DFT results

Q: What does harmonic transition-state theory on r²SCAN+rVV10//rev-vdW-DF2 give for CCHC* → CCC* + H* on Si-terminated TiSi(210) (b < c < a) (remark: the same calculation in rev-vdW-DF2 missed its lab check on barriers)?
A: The log10 of the forward rate constant in s⁻¹ (200 °C) is -3.3, the log10 of the forward rate constant in s⁻¹ (300 °C) is -0.4, the log10 of the forward rate constant in s⁻¹ (400 °C) is 1.6 and the log10 of the backward rate constant in s⁻¹ (300 °C, per site at unit coverages) is 3.7.

Task: estimate the harmonic transition-state theory on rev-vdW-DF2 result for CH₃C(C)O(ads) → CH₃CC(ads) + O(ads) on Si-terminated RhSi(011) (MnP type, axes b < a < c) (remark: this method missed its lab check on barriers).
Answer: log10 of the forward rate constant in s⁻¹ (200 °C) -2.3, log10 of the forward rate constant in s⁻¹ (300 °C) 0.6, log10 of the forward rate constant in s⁻¹ (400 °C) 2.6 and log10 of the backward rate constant in s⁻¹ (300 °C, per site at unit coverages) 6.1

Task: estimate the harmonic transition-state theory on RPBE//rev-vdW-DF2 result for CO₂* decomposition into CO* and O* on rhodium (111) precovered with 9.9 CO nm⁻² (slab cell with a surface area of 1.01 nm²) (remark: the barrier may be too high, as the path starts above the reactants' lowest state; the reactant is unbound in this method, so this means little).
Answer: log10 of the forward rate constant in s⁻¹ (200 °C) -8.9, log10 of the forward rate constant in s⁻¹ (300 °C) -5.4 and log10 of the forward rate constant in s⁻¹ (400 °C) -3.0

Q: What does harmonic transition-state theory on r²SCAN+rVV10//rev-vdW-DF2 give for the reaction TiCpNCl2* → TiCpCl2* + N* on N/Ti-terminated TiN(100) (remark: the same calculation in rev-vdW-DF2 missed its lab check on barriers; DFT didn't follow the whole path)?
A: The log10 of the forward rate constant in s⁻¹ (200 °C) is -11.8, the log10 of the forward rate constant in s⁻¹ (300 °C) is -7.8, the log10 of the forward rate constant in s⁻¹ (400 °C) is -4.9 and the log10 of the backward rate constant in s⁻¹ (300 °C, per site at unit coverages) is 8.0.

Q: What does harmonic transition-state theory on RPBE//rev-vdW-DF2 give for the splitting of SiClN(CH₃)₂* into N(CH₃)₂* and SiCl* on the Mo₃Si(110) surface with silicon as the outermost layer?
A: The log10 of the forward rate constant in s⁻¹ (200 °C) is 6.6, the log10 of the forward rate constant in s⁻¹ (300 °C) is 7.7, the log10 of the forward rate constant in s⁻¹ (400 °C) is 8.5 and the log10 of the backward rate constant in s⁻¹ (300 °C, per site at unit coverages) is 9.2.

Task: estimate the harmonic transition-state theory on optB88-vdW//rev-vdW-DF2 result for the elementary step *ZnF + *H → *Zn + *HF over Ir(111) (remark: the same calculation in rev-vdW-DF2 missed its lab check on barriers; the saddle is only one stage's, and another may be higher; DFT didn't follow the whole path).
Answer: log10 of the forward rate constant in s⁻¹ (200 °C, per site at unit coverages) 4.2, log10 of the forward rate constant in s⁻¹ (300 °C, per site at unit coverages) 5.7, log10 of the forward rate constant in s⁻¹ (400 °C, per site at unit coverages) 6.6 and log10 of the backward rate constant in s⁻¹ (300 °C, per site at unit coverages) 12.7

Task: estimate the harmonic transition-state theory on RPBE//rev-vdW-DF2 result for the reaction Ru(Me-amd)* + H* → Ru* + HMe-amd* on Al-terminated RuAl(100) (HMe-amd: N,N'-dimethylacetamidine, Me-amd: N,N'-dimethylacetamidinate) (remark: the saddle is only one stage's, and another may be higher; a lower path, on which other bonds change too, may exist; DFT didn't follow the whole path).
Answer: log10 of the forward rate constant in s⁻¹ (200 °C, per site at unit coverages) -2.2, log10 of the forward rate constant in s⁻¹ (300 °C, per site at unit coverages) 0.3, log10 of the forward rate constant in s⁻¹ (400 °C, per site at unit coverages) 2.2 and log10 of the backward rate constant in s⁻¹ (300 °C, per site at unit coverages) 1.3

Q: What does harmonic transition-state theory on rev-vdW-DF2 give for the surface step Si₂H₆* + Br* ⟶ SiH₃SiH₂* + HBr* on TaSi₂(10-12) terminated by Si (remark: this method missed its lab check on barriers; an adsorbate has partly split)?
A: The log10 of the forward rate constant in s⁻¹ (200 °C, per site at unit coverages) is -0.2, the log10 of the forward rate constant in s⁻¹ (300 °C, per site at unit coverages) is 2.3 and the log10 of the forward rate constant in s⁻¹ (400 °C, per site at unit coverages) is 4.0.